Computed values

When Ti2ZrO (space group Cmmm, no. 65) is calculated with r2SCAN meta-GGA, the volume is 14.8 Å³ per atom.
We ran r2SCAN meta-GGA on NaYbNiH4 (space group I4mm) and found that its density is 6.09 g/cm³, its energy above competing phases is 122 meV/atom, its cohesive energy is 2.80 eV/atom and its states at Fermi level is 0.32 per eV per atom.
When NiLi3Si (space group R3m, no. 160) is calculated with DFT (PBEsol), the density is 2.85 g/cm³ and the states at Fermi level is 0.22 per eV per atom.
When strontium subnitride (Sr2N) (space group P-3m1, no. 164) is calculated with r2SCAN meta-GGA, the net magnetic moment is 0.00 μB per atom.
When Be2ZnI4Br2 (space group P-4n2, no. 118) is calculated with r2SCAN+rVV10, the density-of-states mass of the electrons is 0.47 mₑ, the electron mass in the lightest direction is 0.42 mₑ, the electron mass in the heaviest direction is 0.51 mₑ, the electrons' distance to the next band at their edge is 0.48 eV, the density-of-states mass of the holes is 8.70 mₑ and the hole mass in the lightest direction is 1.67 mₑ.
When SnNaF (space group P4/mmm, no. 123) is calculated with r2SCAN+rVV10, the share of sunlight that a flat surface absorbs is 34 %, the plasmonic quality −ε1/ε2 at 633 nm is 3.65, the reflectance at 633 nm is 63 %, the transmittance of daylight through a film 10 nm thick is 57 % and the contrast of the reflectance between polarisations at 633 nm is 84 points.
We ran r2SCAN+rVV10 on Tl6YH (space group P4/nmm, no. 129) and found that its net magnetic moment is 0.00 μB per atom.
When Ag3CsS2 (space group P-3m1, no. 164) is calculated with r2SCAN+rVV10, the formation energy is -0.49 eV per atom.
When Ge2SCl2 (space group Cmcm) is calculated with the Wannier-Mott model (on r2SCAN's masses and permittivity), the binding energy of the exciton by the Wannier-Mott model is 0.080 eV and the radius of the exciton by the Wannier-Mott model is 16.7 Å.
We ran DD-r2SCANH with spin-orbit coupling on Ba2NF (space group R-3m, no. 166) and found that its calculated band gap is 2.39 eV.
When SrLiN (space group P4/nmm, no. 129) is calculated with r2SCAN+rVV10, the formation energy is -0.56 eV per atom.
When CdSb2S3I2 (space group C2/m, no. 12) is calculated with r2SCAN+D4, the calculated band gap is 1.41 eV.
We ran r2SCAN+rVV10 on RbLiBeF4 (space group P63) and found that its calculated band gap is 7.73 eV.
When Rh5Mg3B2 (space group P4/mbm, no. 127) is calculated with r2SCAN meta-GGA, the formation energy is -0.60 eV per atom.
We ran r2SCAN+rVV10 on BaCuS4 (space group P4/m) and found that its volume is 25.5 Å³ per atom.
We ran r2SCAN, of the electrons alone, at long wavelengths on Na3B7O12 (space group P-1, no. 2) and found that its refractive index is 1.525 and its birefringence is 0.037.